{"formula": "Tl3TeCl", "sg": "C2/m", "xc": "r2SCAN", "conduction-band effective mass [mₑ]": 0.49}
{"formula": "Ba4 Se3 Te1", "sg": "#47", "xc": "r2SCAN", "remark": "doubtful", "conduction-band effective mass [mₑ]": 0.41}